According to CCSD(T)//ωB97X-D3(BJ), the gas-phase dissociative ionization e⁻ + InMe(SMe) → InMe⁺ + SMe + 2 e⁻ (remark: not checked against measurements) has a thermodynamic threshold energy at 0 K of 8.94 eV.
At the r2SCAN level, an O atom (bonded to 3 In and 1 Zn; 3.90 Å from the defect) at an O vacancy (charge +2; the missing O was bonded to 3 In; nearest metals In at 2.3 Å, In at 2.5 Å, In at 2.7 Å, Ga at 3.2 Å and Ga at 3.6 Å) in a-InGaZnO4 (low density, 4.75 g/cc) (remark: not checked against measurements; a learned potential made the glass; without the cell's charged background, about 0.2 eV higher per unit of positive charge; with the core hole its sign may differ) shows an O 1s binding energy shift in the initial-state approximation, relative to the O mean in the pristine film of 0.19 eV and a change in the atom's initial-state O 1s binding energy on introducing the defect of -0.02 eV.